Calculated properties

We ran HSE06-D3(BJ)//r2SCAN+rVV10 on the etch step (*O)3SiF + HF(g) + NH3(g) → (*O)2SiF2 + *OH + NH3(g) (HF breaking the Si-O back bond, with NH3 as the proton's relay) on F/α-cristobalite SiO2(101) at a coverage of 4.9 nm⁻² (A_cell = 1.63 nm²) (remark: r2SCAN+rVV10 missed its lab check on barriers; a higher saddle may lie on the way; the saddle covers only a later part of the step) and found that its Ea (from the adsorbed state) is 0.82 eV, its transition-state energy relative to the separated reactants is -0.19 eV and its overall energy barrier (largest increase from any state to a subsequent one, including desorption) is 0.82 eV.

When a recoiling Sb atom in AlSb (space group F-43m) (bonded to 4 Al, 144-atom cell at 0 K, kicked along [-0.08 -1 -0.75], 33° from pointing at a bonded neighbour, on a line that passes 0.7 Å from the Sb atom 4.3 Å ahead) is calculated with r2SCAN molecular dynamics (remark: not checked against measurements), the stored energy of the relaxed damage for a recoil energy of 24.8 eV is 3.84 eV.

When the reaction Hf(NMe2)4 → Hf(NMe2)3* + NMe2* (dissociative adsorption) on clean Ta(110) (in-plane supercell area 1.23 nm²) is calculated with rev-vdW-DF2//r2SCAN+rVV10 (remark: not checked against measurements), the energy of adsorption before reaction, with negative values for bound states is -2.85 eV, the product energy referenced to the separated reactants is -2.36 eV and the energy change from the separated reactants to the product, at the best site located is -3.08 eV.

We ran HSE06 on interstitial H near the interface of SiO2 on relaxed Si0.5Ge0.5(001) (0.3 Å into the Si0.5Ge0.5 from interface 1, bonded to 2 Si at charge +1, bonded to 1 Si at charge -1) (remark: one site in one model; this method missed its lab check) and found that its effective electron correlation energy, U_eff, of the defect in charge state 0 is -0.40 eV.

When a Sb_Ga center in zinc blende gallium phosphide (space group F-43m) (charge -1, spin 1/2, about C3v symmetry, nucleus: P with 4 Ga at 2.34 to 2.36 Å, 5.51 Å from the atom with the most spin, mean of 3 alike) is calculated with DD-PBE0 on HSE06 geometries (remark: the isotropic part lacks core polarization), the isotropic ³¹P hyperfine coupling constant is 51.1 MHz and the dipolar ³¹P hyperfine coupling T (A∥ = A_iso + 2T) is 2.72 MHz.

When a W_Hf center in ordered Hf0.5Zr0.5O2 (space group Pc) (polar orthorhombic phase, Hf and Zr in alternate (001) planes, charge 0, spin 1, about C1 symmetry, nucleus: Hf with 7 O at 2.03 to 2.26 Å, 3.5 Å from the atom with the most spin) is calculated with HSE06 (remark: hardly checked against measurements for such a metal; the isotropic part lacks core polarization), the ¹⁷⁷Hf isotropic hyperfine parameter a_iso is 6.83 MHz and the ¹⁷⁷Hf anisotropic hyperfine parameter b (A∥ = a + 2b) is 0.32 MHz.

When a C atom (in C6H17HfN2O; bonded to 3 H and N; one of 2 alike) of the adsorbed product of the step O-Hf(NEtMe)3* + H2O → O-Hf(NEtMe)2(OH)* + HNEtMe (earlier: Hf(NEtMe)4 binds at O-H and loses NEtMe as HNEtMe) on hydroxyl-covered monoclinic HfO2(001) with a bridging OH density of 7.6 × 10¹⁴ cm⁻² (surface coverage 0.95 nm⁻²) is calculated with HSE06 ΔSCF on r2SCAN+rVV10 geometries (remark: not checked against measurements; the product may have lower forms), the core-level shift of C 1s, referenced to C bonded to 3 H and N in isolated Hf(NEtMe)4, mean of 4 such atoms is -0.51 eV.

We ran HISS on an O vacancy near the interface of Hf0.5Zr0.5O2/SiO2 on Si(001) (1.0 Å into the amorphous SiO2 from interface 4, the lower (001) face of Si against SiO2, at a site bonded to 2 Si, Fermi level at the VBM of Si, against O2 molecules) (remark: one site in one model; not checked against measurements) and found that its E_form(q = +1) is 6.13 eV and its E_form(q = 0) is 5.33 eV.